Calculated properties

Calculations on an ordered monolayer of the carboxylic acid C13H26O2 (R-COOH → RCOO* + ½ H2, R = dodecyl) on bare WC(0001), ending in W (5.47 molecules per nm², 2 per cell) with rev-vdW-DF2 (remark: this kind of calculation missed its lab check; a carboxylate has bent over, and binds through its carbon too) yield a monolayer thickness (top atom of the uncoated surface to top atom of the molecules, excluding H) of 15.8 angstrom.
Calculations on a freestanding 3.96 nm thick membrane with (0001) surface orientation, made of Co [P63/mmc, No. 194] (20 atomic layers) with RPBE on rescaled PBEsol geometries (remark: not checked against measurements) yield an E − E_bulk per atom at 0 K of 0.064 eV atom⁻¹ and an excess energy per unit nominal surface area at 0 K of 1.87 J m⁻².
With PBEsol, we obtain for the band of the O-H stretch of weakly hydrogen-bonded OH bonded to Si (the lower in wavenumber of 2 such; 2 modes per cell) at the reacting site before the step Mo(CO)6 → Mo(CO)5* + CO on α-cristobalite SiO2(101) with a single-silanol density of 4.9 nm⁻² (1.6 nm² cell) (remark: not checked against measurements; rough, from few k-points) an in-plane IR intensity per cell (x + y) of 1000 km/mol.
With DD-r²SCAN, we obtain for titanium-site magnesium in rutile TiO2 [P42/mnm, No. 136] (net spin 1 μB at charge -1 and 0 μB at charge -2) (remark: one charge is never the lowest (negative U); depends on the cell's size; such values missed their lab check) an effective vibrational energy ħΩ of the charge -1 state along the -1/-2 configuration coordinate of 31 meV, a Franck–Condon energy EFC in final charge state -2, from the ground-state geometry of initial charge state -1 of 1.50 eV, an electron–phonon coupling strength (Huang–Rhys factor) in charge state -2, from the geometry of charge state -1 of 38, an effective vibrational energy ħΩ of the charge -2 state along the -1/-2 configuration coordinate of 35 meV and a spectral width of the emission at T = 0 K (e⁻ capture, initial q = -1) of 0.57 eV.
With HSE06, we obtain for a complex of hafnium-site silicon and hafnium-site silicon in monoclinic HfO2 [P21/c, No. 14] (charge -1, spin 1/2, about C1 symmetry, nucleus: O with 3 Hf at 2.11 to 2.21 Å, 2.59 Å from the atom with the most spin) (remark: this charge is never the stable one) a principal component of A(¹⁷O) with the smallest absolute value of -33.2 MHz, a ¹⁷O principal hyperfine coupling constant (middle by magnitude) of -33.3 MHz, a largest-magnitude principal value of the ¹⁷O hyperfine tensor of -53.9 MHz and a core contribution to the ¹⁷O Fermi contact term of 4.96 MHz.
Calculations on a Ga atom (bonded to 5 O; 3.41 Å from the defect) at an O vacancy (charge +2; the missing O was bonded to 3 Ga; nearest metals Ga at 1.6 Å, Ga at 2.1 Å, Ga at 2.2 Å, Ga at 3.1 Å and Ga at 3.3 Å) in amorphous Ga2O3 with HSE06 on r²SCAN geometries (remark: such values missed their lab check; a learned potential made the glass; includes a lasting rearrangement of the glass) yield a ⁷¹Ga C_Q of 24.1 MHz.
With HSE06 on r²SCAN geometries, we obtain for an O atom (bonded to 1 In and 2 Zn at 1.92 to 2.13 Å) in amorphous multicomponent oxide with In, Ga and Zn cations in a mole ratio of 1:1:4 (defect-free, quenched sample 6) (remark: such values missed their lab check; a learned potential made the glass) an electric quadrupole coupling constant C_Q of the O-17 nucleus of 4.54 MHz.
Calculations on the elementary step CH3OH* → CH3O* + H* on CO-covered Ir(111) with 3.9 preadsorbed CO per nm² (1.03 nm² cell) with harmonic transition-state theory on rev-vdW-DF2 (remark: this method missed its lab check on clean surfaces' barriers; any barrier to entering the layer is left out) yield a decadic logarithm of the reactive sticking coefficient at 300 °C in the absence of blocking by the layer of -4.3.